Computed values

trigonal Co2 Fe3 Mn1 (space group P-3m1, #164), (10-10)-plane biaxial strain: +1% | AM05 | net magnetic moment 2.12 μB per atom